Computed values

HSE06 with spin-orbit coupling where it matters, at 300 K run on pyrite-type PtP2 finished: valence-band DOS effective mass md* from HSE06 = 1.31 m_0
HSE06 with spin-orbit coupling where it matters, at 300 K run on ZnInPSe [R3m] finished: valence-band DOS effective mass md* from HSE06 = 0.54 m_0
HSE06 with spin-orbit coupling where it matters, at 300 K run on AgCu3Al4Te8 [P1] finished: valence-band DOS effective mass md* from HSE06 = 0.51 m_0
HSE06 with spin-orbit coupling where it matters, at 300 K run on rock-salt PbSe [Fm-3m] finished: valence-band DOS effective mass md* from HSE06 = 0.16 m_0
HSE06 with spin-orbit coupling where it matters, at 300 K run on CaBe2N2 [I4/mcm] finished: valence-band DOS effective mass md* from HSE06 = 4.52 m_0
HSE06 with spin-orbit coupling where it matters, at 300 K run on HgZn4Se5 [R3m] finished: valence-band DOS effective mass md* from HSE06 = 0.81 m_0
HSE06 with spin-orbit coupling where it matters, at 300 K run on Ag2HgSiTeSe3 [Cm] finished: valence-band DOS effective mass md* from HSE06 = 1.46 m_0
HSE06 with spin-orbit coupling where it matters, at 300 K run on Hg3BeSe4 [I-42m] finished: valence-band DOS effective mass md* from HSE06 = 0.46 m_0
HSE06 with spin-orbit coupling where it matters, at 300 K run on stannite Cu2BeSnS4 finished: valence-band DOS effective mass md* from HSE06 = 1.18 m_0
HSE06 with spin-orbit coupling where it matters, at 300 K run on Be2SnGeP4 [I-4] finished: valence-band DOS effective mass md* from HSE06 = 0.46 m_0
HSE06 with spin-orbit coupling where it matters, at 300 K run on Cu3AsSeS3 [Cm] finished: valence-band DOS effective mass md* from HSE06 = 1.02 m_0
HSE06 with spin-orbit coupling where it matters, at 300 K run on Ag2HgGeTe3S [Cm] finished: valence-band DOS effective mass md* from HSE06 = 0.34 m_0
HSE06 with spin-orbit coupling where it matters, at 300 K run on Ag2MgSiTe4 [I-42m] finished: valence-band DOS effective mass md* from HSE06 = 0.40 m_0
HSE06 with spin-orbit coupling where it matters, at 300 K run on Cu2HgSiS4 [Pmn21] finished: valence-band DOS effective mass md* from HSE06 = 1.22 m_0
HSE06 with spin-orbit coupling where it matters, at 300 K run on Cu2CdGeSe2S2 [C2] finished: valence-band DOS effective mass md* from HSE06 = 0.79 m_0
HSE06 with spin-orbit coupling where it matters, at 300 K run on Mg2Sn2AsP3 [C2] finished: valence-band DOS effective mass md* from HSE06 = 0.60 m_0